formula, space group, method, remark, formation energy from the elements [eV atom⁻¹]
Pb₂MgZnTe₄, Pm, r2SCAN meta-GGA, -, -0.54
Ti₂CoAg, I4/mmm, r2SCAN meta-GGA, doubtful, 0.04
MnAgGa₂Te₄, I4̄2m, r2SCAN meta-GGA, -, -0.33
CaBi₂O₆, P3̄1m, DFT-LDA, doubtful: it includes the strain energy of another functional's geometry, -1.67
Pt₁₂Ni₂Ru, I4/m, SevenNet-0 (machine-learned potential), -, 0.00
In2Ga3P5, Cm, HSE06 hybrid DFT, -, -0.42
EuNiSi₃, I4mm, PET-OMat-S (machine-learned potential), -, -0.57
In2Ga2PSb3, P3m1, DFT-LDA, -, -0.05